| Compound | System | Theory | Remark | Result |
|---|---|---|---|---|
| formation of RhH(SiH3)Cl(CO)2 from RhCl(CO)2 and SiH4 by gas-phase oxidative addition | - | transition-state theory with Eckart tunneling on PBE0-D3(BJ)//ωB97X-D3(BJ) | the same calculation in ωB97M-V missed its lab check on rates; in ωB97M-V at 300 °C it's limited by collisions, so only an upper bound; a lower saddle may exist; overstated, as the saddle lies below the reactants; may be far slower at low pressure | log₁₀[k∞(100 °C)/(cm³ molec⁻¹ s⁻¹)] -9.4; log₁₀[k∞(200 °C)/(cm³ molec⁻¹ s⁻¹)] -9.3; log₁₀[k∞(300 °C)/(cm³ molec⁻¹ s⁻¹)] -9.3; log₁₀[k∞(400 °C)/(cm³ molec⁻¹ s⁻¹)] -9.3 |
| vapor-phase ligand metathesis of MoCl5 with SiH2Cl2 giving MoHCl4 and SiHCl3 | - | transition-state theory with Eckart tunneling on ωB97M-V//ωB97X-D3(BJ) (ωB97X-V for some structures) | not checked against measurements | log₁₀[k∞(100 °C)/(cm³ molec⁻¹ s⁻¹)] -22.1; log₁₀[k∞(200 °C)/(cm³ molec⁻¹ s⁻¹)] -20.7; log₁₀[k∞(300 °C)/(cm³ molec⁻¹ s⁻¹)] -19.8; log₁₀[k∞(400 °C)/(cm³ molec⁻¹ s⁻¹)] -19.1 |
| the gas-phase protolysis MoOCl4 + N2H4 → MoO(NH2NH)Cl3 + HCl | - | transition-state theory with Eckart tunneling on ωB97M-V//ωB97X-D3(BJ) | this method missed its lab check on rates; overstated, as the saddle lies below the reactants | log₁₀[k∞(100 °C)/(cm³ molec⁻¹ s⁻¹)] -10.0; log₁₀[k∞(200 °C)/(cm³ molec⁻¹ s⁻¹)] -10.9; log₁₀[k∞(300 °C)/(cm³ molec⁻¹ s⁻¹)] -11.5; log₁₀[k∞(400 °C)/(cm³ molec⁻¹ s⁻¹)] -12.0 |
| gas-phase reaction WF6 + HOSiH2OSiH2OH → W(OSiH2OSiH2OH)F5 + HF | path: proton relay through the neighboring OH; second reactant: a molecular model of a pair of neighbouring silanols; surface modeled: silica | transition-state theory with Eckart tunneling on ωB97M-V//ωB97X-D3(BJ) | not checked against measurements; the direct proton transfer may be lower | log₁₀[k∞(100 °C)/(cm³ molec⁻¹ s⁻¹)] -24.1; log₁₀[k∞(200 °C)/(cm³ molec⁻¹ s⁻¹)] -22.6; log₁₀[k∞(300 °C)/(cm³ molec⁻¹ s⁻¹)] -21.6; log₁₀[k∞(400 °C)/(cm³ molec⁻¹ s⁻¹)] -20.9 |
| abstraction reaction SiH3N(CH3)2 + NH2 → SiH2N(CH3)2 + NH3 in the gas phase | - | transition-state theory with Eckart tunneling on ωB97M-V//ωB97X-D3(BJ) | - | log₁₀[k∞(100 °C)/(cm³ molec⁻¹ s⁻¹)] -15.1; log₁₀[k∞(200 °C)/(cm³ molec⁻¹ s⁻¹)] -14.6; log₁₀[k∞(300 °C)/(cm³ molec⁻¹ s⁻¹)] -14.3; log₁₀[k∞(400 °C)/(cm³ molec⁻¹ s⁻¹)] -14.1 |
| gas-phase silylation reaction TaF5 + Si2Cl6 → Ta(SiCl3)F4 + SiCl3F | - | transition-state theory with Eckart tunneling on PBE0-D3(BJ)//ωB97X-D3(BJ) | not checked against measurements | log₁₀[k∞(100 °C)/(cm³ molec⁻¹ s⁻¹)] -33.7; log₁₀[k∞(200 °C)/(cm³ molec⁻¹ s⁻¹)] -29.8; log₁₀[k∞(300 °C)/(cm³ molec⁻¹ s⁻¹)] -27.3; log₁₀[k∞(400 °C)/(cm³ molec⁻¹ s⁻¹)] -25.4 |
| gas-phase silylation reaction NbF5 + SiH4 → Nb(SiH3)F4 + HF | - | transition-state theory with Eckart tunneling on PBE0-D3(BJ)//ωB97X-D3(BJ) | not checked against measurements | log₁₀[k∞(100 °C)/(cm³ molec⁻¹ s⁻¹)] -35.3; log₁₀[k∞(200 °C)/(cm³ molec⁻¹ s⁻¹)] -30.5; log₁₀[k∞(300 °C)/(cm³ molec⁻¹ s⁻¹)] -27.3; log₁₀[k∞(400 °C)/(cm³ molec⁻¹ s⁻¹)] -25.1 |
| formation of RuH(NH2)Cl2(CO)2 from RuCl2(CO)2 and NH3 by gas-phase oxidative addition | - | transition-state theory with Eckart tunneling on ωB97M-V//ωB97X-D3(BJ) | this method missed its lab check on rates; may be far slower at low pressure; the pair may be trapped as a complex | log₁₀[k∞(100 °C)/(cm³ molec⁻¹ s⁻¹)] -25.3; log₁₀[k∞(200 °C)/(cm³ molec⁻¹ s⁻¹)] -22.8; log₁₀[k∞(300 °C)/(cm³ molec⁻¹ s⁻¹)] -21.2; log₁₀[k∞(400 °C)/(cm³ molec⁻¹ s⁻¹)] -20.0 |
| gas-phase protolysis Ti(N(CH3)2)4 + CH3OH → Ti(N(CH3)2)3(CH3O) + HN(CH3)2 | - | transition-state theory with Eckart tunneling on PW6B95-D3(BJ)//ωB97X-D3(BJ) | the same calculation in ωB97M-V missed its lab check on rates; overstated, as the saddle lies below the reactants | log₁₀[k∞(100 °C)/(cm³ molec⁻¹ s⁻¹)] -15.4; log₁₀[k∞(200 °C)/(cm³ molec⁻¹ s⁻¹)] -15.3; log₁₀[k∞(300 °C)/(cm³ molec⁻¹ s⁻¹)] -15.2; log₁₀[k∞(400 °C)/(cm³ molec⁻¹ s⁻¹)] -15.1 |
| formation of CH3SiCl(CH3)SiCl2CH3 from SiCl(CH3)3 and SiCl2 via gas-phase insertion | - | transition-state theory with Eckart tunneling on CCSD(T)//ωB97X-D3(BJ) | the same calculation in ωB97M-V missed its lab check on rates; may be far slower at low pressure | log₁₀[k∞(100 °C)/(cm³ molec⁻¹ s⁻¹)] -31.7; log₁₀[k∞(200 °C)/(cm³ molec⁻¹ s⁻¹)] -28.3; log₁₀[k∞(300 °C)/(cm³ molec⁻¹ s⁻¹)] -26.0; log₁₀[k∞(400 °C)/(cm³ molec⁻¹ s⁻¹)] -24.4 |
| the gas-phase oxidative addition PtCl2(CO)2 + CH3OH → PtH(CH3O)Cl2(CO)2 | - | transition-state theory with Eckart tunneling on PW6B95-D3(BJ)//ωB97X-D3(BJ) | the same calculation in ωB97M-V missed its lab check on rates; may be far slower at low pressure | log₁₀[k∞(100 °C)/(cm³ molec⁻¹ s⁻¹)] -51.5; log₁₀[k∞(200 °C)/(cm³ molec⁻¹ s⁻¹)] -43.7; log₁₀[k∞(300 °C)/(cm³ molec⁻¹ s⁻¹)] -38.6; log₁₀[k∞(400 °C)/(cm³ molec⁻¹ s⁻¹)] -35.0 |
| Cl + In(CH3)3 → HCl + In(CH2)(CH3)2 (abstraction, gas phase) | - | transition-state theory with Eckart tunneling on ωB97M-V//ωB97X-D3(BJ) | overstated, as the saddle lies below the reactants; the pair may be trapped as a complex | log₁₀[k∞(100 °C)/(cm³ molec⁻¹ s⁻¹)] -9.4; log₁₀[k∞(200 °C)/(cm³ molec⁻¹ s⁻¹)] -9.6; log₁₀[k∞(300 °C)/(cm³ molec⁻¹ s⁻¹)] -9.8; log₁₀[k∞(400 °C)/(cm³ molec⁻¹ s⁻¹)] -10.0 |
| vapor-phase ligand metathesis of SiH2I2 with AlH3 giving SiH3I and AlH2I | - | transition-state theory with Eckart tunneling on PBE0-D3(BJ)//ωB97X-D3(BJ) | not checked against measurements; overstated, as the saddle lies below the reactants | log₁₀[k∞(100 °C)/(cm³ molec⁻¹ s⁻¹)] -12.0; log₁₀[k∞(200 °C)/(cm³ molec⁻¹ s⁻¹)] -12.3; log₁₀[k∞(300 °C)/(cm³ molec⁻¹ s⁻¹)] -12.4; log₁₀[k∞(400 °C)/(cm³ molec⁻¹ s⁻¹)] -12.5 |
| the gas-phase abstraction MoOCl4 + H → MoOCl3 + HCl | - | transition-state theory with Eckart tunneling on ωB97M-V//ωB97X-D3(BJ) | not checked against measurements | log₁₀[k∞(100 °C)/(cm³ molec⁻¹ s⁻¹)] -11.0; log₁₀[k∞(200 °C)/(cm³ molec⁻¹ s⁻¹)] -10.8; log₁₀[k∞(300 °C)/(cm³ molec⁻¹ s⁻¹)] -10.6; log₁₀[k∞(400 °C)/(cm³ molec⁻¹ s⁻¹)] -10.4 |
| the gas-phase abstraction IrCl3 + H → IrCl2 + HCl | - | transition-state theory with Eckart tunneling on ωB97M-V//ωB97X-D3(BJ) | not checked against measurements; in ωB97M-V at 300 °C it's limited by collisions, so only an upper bound; overstated, as the saddle lies below the reactants; strong spin-orbit coupling is left out | log₁₀[k∞(100 °C)/(cm³ molec⁻¹ s⁻¹)] -8.7; log₁₀[k∞(200 °C)/(cm³ molec⁻¹ s⁻¹)] -8.6; log₁₀[k∞(300 °C)/(cm³ molec⁻¹ s⁻¹)] -8.6; log₁₀[k∞(400 °C)/(cm³ molec⁻¹ s⁻¹)] -8.5 |
| gas-phase conversion of SiH2Cl2 to SiH2ClOCH3 via protonolysis by CH3OH with release of HCl | - | transition-state theory with Eckart tunneling on CCSD(T)//ωB97X-D3(BJ) | the same calculation in ωB97M-V missed its lab check on rates; part of the path wasn't followed, so the barrier may be higher | log₁₀[k∞(100 °C)/(cm³ molec⁻¹ s⁻¹)] -20.5; log₁₀[k∞(200 °C)/(cm³ molec⁻¹ s⁻¹)] -19.1; log₁₀[k∞(300 °C)/(cm³ molec⁻¹ s⁻¹)] -18.2; log₁₀[k∞(400 °C)/(cm³ molec⁻¹ s⁻¹)] -17.6 |
| abstraction reaction BBr3 + SiH3 → BBr2 + SiH3Br in the gas phase | - | transition-state theory with Eckart tunneling on r2SCAN-D4//ωB97X-D3(BJ) | - | log₁₀[k∞(100 °C)/(cm³ molec⁻¹ s⁻¹)] -16.1; log₁₀[k∞(200 °C)/(cm³ molec⁻¹ s⁻¹)] -15.6; log₁₀[k∞(300 °C)/(cm³ molec⁻¹ s⁻¹)] -15.2; log₁₀[k∞(400 °C)/(cm³ molec⁻¹ s⁻¹)] -14.9 |
| the gas-phase ligand exchange Al(C2H5)3 + Si2H6 → AlH(C2H5)2 + CH3CH2SiH2SiH3 | - | transition-state theory with Eckart tunneling on ωB97M-V//ωB97X-D3(BJ) | not checked against measurements | log₁₀[k∞(100 °C)/(cm³ molec⁻¹ s⁻¹)] -27.4; log₁₀[k∞(200 °C)/(cm³ molec⁻¹ s⁻¹)] -24.9; log₁₀[k∞(300 °C)/(cm³ molec⁻¹ s⁻¹)] -23.2; log₁₀[k∞(400 °C)/(cm³ molec⁻¹ s⁻¹)] -21.9 |
| gas-phase silylation Ir(MeCp)(cod) + SiH4 → Ir(SiH3)(cod) + MeCpH | MeCpH: 1-methylcyclopentadiene, cod: 1,5-cyclooctadiene | transition-state theory with Eckart tunneling on PBE0-D3(BJ)//ωB97X-D3(BJ) | not checked against measurements; in ωB97M-V at 300 °C it's limited by the products' separation, so only an upper bound | log₁₀[k∞(100 °C)/(cm³ molec⁻¹ s⁻¹)] -33.2; log₁₀[k∞(200 °C)/(cm³ molec⁻¹ s⁻¹)] -27.4; log₁₀[k∞(300 °C)/(cm³ molec⁻¹ s⁻¹)] -23.9; log₁₀[k∞(400 °C)/(cm³ molec⁻¹ s⁻¹)] -22.0 |
| gas-phase silylation reaction TaCl5 + SiH2Cl2 → Ta(SiHCl2)Cl4 + HCl | - | transition-state theory with Eckart tunneling on r2SCAN-D4//ωB97X-D3(BJ) | not checked against measurements | log₁₀[k∞(100 °C)/(cm³ molec⁻¹ s⁻¹)] -34.4; log₁₀[k∞(200 °C)/(cm³ molec⁻¹ s⁻¹)] -30.1; log₁₀[k∞(300 °C)/(cm³ molec⁻¹ s⁻¹)] -27.4; log₁₀[k∞(400 °C)/(cm³ molec⁻¹ s⁻¹)] -25.4 |
| formation of PtH(OH)Cl2(CO) from PtCl2(CO) and H2O by gas-phase oxidative addition | - | transition-state theory with Eckart tunneling on r2SCAN-D4//ωB97X-D3(BJ) | the same calculation in ωB97M-V missed its lab check on rates; may be far slower at low pressure; the pair may be trapped as a complex | log₁₀[k∞(100 °C)/(cm³ molec⁻¹ s⁻¹)] -22.1; log₁₀[k∞(200 °C)/(cm³ molec⁻¹ s⁻¹)] -20.3; log₁₀[k∞(300 °C)/(cm³ molec⁻¹ s⁻¹)] -19.0; log₁₀[k∞(400 °C)/(cm³ molec⁻¹ s⁻¹)] -18.1 |
| gas-phase ligand exchange NbH3Cp2 + SiH3N(CH3)2 → NbH2(N(CH3)2)Cp2 + SiH4 | - | transition-state theory with Eckart tunneling on PW6B95-D3(BJ)//ωB97X-D3(BJ) | not checked against measurements | log₁₀[k∞(100 °C)/(cm³ molec⁻¹ s⁻¹)] -35.2; log₁₀[k∞(200 °C)/(cm³ molec⁻¹ s⁻¹)] -31.3; log₁₀[k∞(300 °C)/(cm³ molec⁻¹ s⁻¹)] -28.7; log₁₀[k∞(400 °C)/(cm³ molec⁻¹ s⁻¹)] -26.8 |
| gas-phase conversion of TiBr4 to Ti(OOH)Br3 via protonolysis by H2O2 with release of HBr | - | transition-state theory with Eckart tunneling on r2SCAN-D4//ωB97X-D3(BJ) | the same calculation in ωB97M-V missed its lab check on rates | log₁₀[k∞(100 °C)/(cm³ molec⁻¹ s⁻¹)] -14.4; log₁₀[k∞(200 °C)/(cm³ molec⁻¹ s⁻¹)] -14.4; log₁₀[k∞(300 °C)/(cm³ molec⁻¹ s⁻¹)] -14.3; log₁₀[k∞(400 °C)/(cm³ molec⁻¹ s⁻¹)] -14.2 |
| vapor-phase ligand metathesis of RhCl(CO)2 with SiH2Cl2 giving RhH(CO)2 and SiHCl3 | - | transition-state theory with Eckart tunneling on PBE0-D3(BJ)//ωB97X-D3(BJ) | not checked against measurements; overstated, as the saddle lies below the reactants | log₁₀[k∞(100 °C)/(cm³ molec⁻¹ s⁻¹)] -9.6; log₁₀[k∞(200 °C)/(cm³ molec⁻¹ s⁻¹)] -10.0; log₁₀[k∞(300 °C)/(cm³ molec⁻¹ s⁻¹)] -10.7; log₁₀[k∞(400 °C)/(cm³ molec⁻¹ s⁻¹)] -11.3 |
| the gas-phase oxidative addition Rh(C2H4)Cp + CH4 → RhH(C2H4)(CH3)Cp | - | transition-state theory with Eckart tunneling on PW6B95-D3(BJ)//ωB97X-D3(BJ) | the same calculation in ωB97M-V missed its lab check on rates; may be far slower at low pressure | log₁₀[k∞(100 °C)/(cm³ molec⁻¹ s⁻¹)] -14.9; log₁₀[k∞(200 °C)/(cm³ molec⁻¹ s⁻¹)] -14.5; log₁₀[k∞(300 °C)/(cm³ molec⁻¹ s⁻¹)] -14.2; log₁₀[k∞(400 °C)/(cm³ molec⁻¹ s⁻¹)] -14.0 |
| gas-phase ligand exchange Rh(C2H4)2(acac) + Al(CH3)3 → Rh(C2H4)2(CH3) + Al(acac)(CH3)2 | acac: acetylacetonate | transition-state theory with Eckart tunneling on ωB97M-V//ωB97X-D3(BJ) | not checked against measurements; one step's saddle wasn't found in DFT; a far lower saddle may exist; overstated, as the saddle lies below the reactants | log₁₀[k∞(100 °C)/(cm³ molec⁻¹ s⁻¹)] -9.5; log₁₀[k∞(200 °C)/(cm³ molec⁻¹ s⁻¹)] -9.5; log₁₀[k∞(300 °C)/(cm³ molec⁻¹ s⁻¹)] -9.9; log₁₀[k∞(400 °C)/(cm³ molec⁻¹ s⁻¹)] -10.6 |
| the gas-phase ligand exchange HfF4 + Al(C2H5)3 → Hf(C2H5)F3 + Al(C2H5)2F | - | transition-state theory with Eckart tunneling on ωB97M-V//ωB97X-D3(BJ) | not checked against measurements; one step's saddle wasn't found in DFT; overstated, as the saddle lies below the reactants; the pair may be trapped as a complex | log₁₀[k∞(100 °C)/(cm³ molec⁻¹ s⁻¹)] -9.9; log₁₀[k∞(200 °C)/(cm³ molec⁻¹ s⁻¹)] -9.9; log₁₀[k∞(300 °C)/(cm³ molec⁻¹ s⁻¹)] -10.3; log₁₀[k∞(400 °C)/(cm³ molec⁻¹ s⁻¹)] -10.8 |
| gas-phase conversion of MoO2Cl2 to MoO2(OOH)Cl via protonolysis by H2O2 with release of HCl | - | transition-state theory with Eckart tunneling on PBE0-D3(BJ)//ωB97X-D3(BJ) | the same calculation in ωB97M-V missed its lab check on rates | log₁₀[k∞(100 °C)/(cm³ molec⁻¹ s⁻¹)] -20.9; log₁₀[k∞(200 °C)/(cm³ molec⁻¹ s⁻¹)] -19.6; log₁₀[k∞(300 °C)/(cm³ molec⁻¹ s⁻¹)] -18.6; log₁₀[k∞(400 °C)/(cm³ molec⁻¹ s⁻¹)] -18.0 |
| gas-phase reaction HfI4 + cyclo[NHSiH2NHSiH2] → Hf(NHSiH2NHSiH2I)I3 | second reactant: a molecular model of a silazane ring of two Si; surface modeled: silicon nitride | transition-state theory with Eckart tunneling on ωB97M-V//ωB97X-D3(BJ) | not checked against measurements; a structure keeps a stray imaginary mode; overstated, as the saddle lies below the reactants | log₁₀[k∞(100 °C)/(cm³ molec⁻¹ s⁻¹)] -13.3; log₁₀[k∞(200 °C)/(cm³ molec⁻¹ s⁻¹)] -13.6; log₁₀[k∞(300 °C)/(cm³ molec⁻¹ s⁻¹)] -13.9; log₁₀[k∞(400 °C)/(cm³ molec⁻¹ s⁻¹)] -14.0 |
| gas-phase reaction Hf(CH3O)(MeCp)2(CH3) + C6H5OH → Hf(OC6H5)(MeCp)2(CH3) + CH3OH | second reactant: a molecular model of a phenolic hydroxyl; surface modeled: an oxidised carbon mask, or a resist | transition-state theory with Eckart tunneling on PBE0-D3(BJ)//ωB97X-D3(BJ) | not checked against measurements; overstated, as the saddle lies below the reactants | log₁₀[k∞(100 °C)/(cm³ molec⁻¹ s⁻¹)] -16.1; log₁₀[k∞(200 °C)/(cm³ molec⁻¹ s⁻¹)] -16.3; log₁₀[k∞(300 °C)/(cm³ molec⁻¹ s⁻¹)] -16.4; log₁₀[k∞(400 °C)/(cm³ molec⁻¹ s⁻¹)] -16.5 |
| the gas-phase oxidative addition RhCp + H2O → RhHCp(OH) | - | transition-state theory with Eckart tunneling on ωB97M-V//ωB97X-D3(BJ) | this method missed its lab check on rates; needs a change of spin, so may be far slower; may be far slower at low pressure | base-10 logarithm of the bimolecular rate constant in cm³ molecule⁻¹ s⁻¹ for the singlet path at 100 °C in the high-pressure limit -18.8; base-10 logarithm of the bimolecular rate constant in cm³ molecule⁻¹ s⁻¹ for the singlet path at 200 °C in the high-pressure limit -17.6; base-10 logarithm of the bimolecular rate constant in cm³ molecule⁻¹ s⁻¹ for the singlet path at 300 °C in the high-pressure limit -16.8; base-10 logarithm of the bimolecular rate constant in cm³ molecule⁻¹ s⁻¹ for the singlet path at 400 °C in the high-pressure limit -16.2 |
| the gas-phase reaction Si(CH3)3(OCH3) + C6H5OH → Si(CH3)3(OC6H5) + CH3OH | second reactant: a molecular model of a phenolic hydroxyl; surface modeled: an oxidised carbon mask, or a resist | transition-state theory with Eckart tunneling on PW6B95-D3(BJ)//ωB97X-D3(BJ) | not checked against measurements | log₁₀[k∞(100 °C)/(cm³ molec⁻¹ s⁻¹)] -32.6; log₁₀[k∞(200 °C)/(cm³ molec⁻¹ s⁻¹)] -29.2; log₁₀[k∞(300 °C)/(cm³ molec⁻¹ s⁻¹)] -26.9; log₁₀[k∞(400 °C)/(cm³ molec⁻¹ s⁻¹)] -25.3 |